Computed values

With DFT-PBE, we obtain for NiPtW2 (Pmmm) ((001) biaxial strain, ε = +1%) (remark: without LO-TO splitting) a highest Γ-point phonon frequency of 219 1/cm.

With DFT-PBE, we obtain for Zr2LaKO6 (P4/mmm) (remark: without LO-TO splitting) a highest Γ-point phonon frequency of 733 1/cm.